{"compound": "ScHfSiGe", "space_group": "Pmn2_1, no. 31", "method": "DFT-r2SCAN", "density of electronic states g(E) within roughly 0.4 eV on either side of the Fermi level [states/eV per atom]": 0.440}